Computed values

Task: estimate the DFT (PBEsol) result for Li substituting for Cu in SrCuF4 [I4/mcm] (1 in 4).
Answer: net spin moment of the cell 2 μB and largest spin moment on one atom 0.531 μB

Task: estimate the mBEEF result for a neutral Mg antisite on the Mn site in rhombohedral MnMgC₂O₆ [R3̄] (40-site supercell).
Answer: net spin moment of the cell 15 μB and largest spin moment on one atom 4.614 μB

Q: What does TM give for As substituting for Ge (site 2 of 2) in GeNO2 [Pm] (1 in 8)?
A: The net spin moment of the cell is 1 μB and the largest spin moment on one atom is 0.207 μB.

Task: estimate the DFT (PBEsol) result for a S atom occupying an O lattice site (site 1 of 2) in monoclinic sodium plutonium oxide (Na₅PuO₆) [C2/m] (1 out of 18).
Answer: net spin moment of the cell 3 μB and largest spin moment on one atom 1.132 μB